{"compound": "Li4ZrTiSi2O10", "space_group": "P4mm", "system": "biaxial ε∥ = -2.4%, (001) plane", "method": "DFT (PBEsol)", "conduction-band effective mass [mₑ]": 1.77}
{"compound": "TiRuSi", "space_group": "Pnma", "system": "under +4.5% shear between [001] and [010]", "method": "DFT (PBEsol)", "mean density of states in a window of roughly ±0.4 eV centred on EF [states/eV per atom]": 0.628}
{"compound": "BAl3P2As2", "space_group": "P3m1", "method": "GFN1-xTB (tight binding)", "mean atomic volume [A^3/atom]": 19.2}
{"compound": "HfZr2GeO8", "space_group": "P2/m", "method": "MACE-MPA-0 (machine-learned potential)", "mean atomic volume [A^3/atom]": 10.9}
{"compound": "LaYO3", "space_group": "P3m1", "system": "[11-20] axis strained uniaxially by +2%", "method": "HSE06@PBE", "theoretical min. direct gap [eV]": 6.272}
{"compound": "InGa3Al2N6", "space_group": "P3m1", "system": "under biaxial strain of +2.25% in the (0001) plane, other dimensions fixed", "method": "PET-OMAD-S (machine-learned potential)", "strain energy [meV per atom]": 14.73, "mean in-plane stress (negative in compression) [GPa]": 8.520}
{"compound": "Ta3Nb5N8", "space_group": "P3m1", "system": "under biaxial strain of -2.4% in the (0001) plane, other dimensions fixed", "method": "DFT (PBEsol)", "mean density of states in a window of roughly ±0.4 eV centred on EF [states/eV per atom]": 0.095, "strain energy [meV per atom]": 35.11, "mean in-plane stress (negative in compression) [GPa]": -22.85}
{"compound": "BaLaCo2O6", "space_group": "P4/mmm", "system": "spin-polarized, FM", "method": "DFT (PBE)", "mean density of states in a window of roughly ±0.2 eV centred on EF [states/eV per atom]": 0.804, "spin polarization near EF [%]": -77.15}
{"compound": "Rb2AuSbI6", "space_group": "P4/mmm", "method": "MACE-MPA-0 (machine-learned potential)", "arithmetic mean of the Voigt and Reuss shear moduli [GPa]": 5.96, "aggregate Young's modulus Y (VRH) [GPa]": 15.90, "single-crystal elastic constant C11 [GPa]": 46.68, "single-crystal elastic constant C12 [GPa]": 10.93, "single-crystal elastic constant C13 [GPa]": 11.24, "single-crystal elastic constant C33 [GPa]": 12.59}
{"compound": "WVO4", "space_group": "I-4m2", "system": "starting from the F222 structure", "method": "LAK", "remark": "doubtful: it includes the strain energy of another functional's geometry", "relative energy E_rel (reference: I-4m2 structure) [meV per atom]": -0.17}
{"compound": "Ba2TiTaO6", "space_group": "P4/mmm", "system": "biaxial ε∥ = -2%, (100) plane", "method": "PET-OMat-S (machine-learned potential)", "mean atomic volume [A^3/atom]": 13.3}
{"compound": "ThRu2", "space_group": "Fd-3m", "system": "biaxial ε∥ = -1%, (001) plane", "method": "DFT (r2SCAN)", "strain energy [meV per atom]": 0.081, "mean in-plane stress (negative in compression) [GPa]": -0.233}
{"compound": "In3ScO6", "space_group": "R3", "method": "DFT (PBEsol)", "length of lattice vector a [Å]": 5.448, "lattice parameter c [Å]": 14.46, "D_calc [g/cc]": 6.506, "mean nearest-neighbour distance [Å]": 2.098}
{"compound": "Sr2TiReO6", "space_group": "Fm-3m", "method": "WC", "mean density of states in a window of roughly ±0.2 eV centred on EF [states/eV per atom]": 0.412, "highest spin moment of any atom [Bohr magnetons]": 0.000}
{"compound": "CuPt-type InGaP2", "system": "under biaxial strain of +3% in the (0001) plane, other dimensions fixed", "lab value": "InGaP2 (partially ordered, R3m): electron mass 0.08 m_e (film, from linear shift of interface free-electron to acceptor line in GaAs/InGaP2 heterostructure, magneto-photoluminescence)", "method": "PBE+D3(BJ)", "conduction-band effective mass [mₑ]": 0.06}
{"compound": "Ga5P4As", "space_group": "R3m", "method": "MACE-MPA-0+D3(BJ) (machine-learned potential)", "frequency of the lowest Γ-point optical mode (negative values denote imaginary frequencies) [cm⁻¹]": 49.68}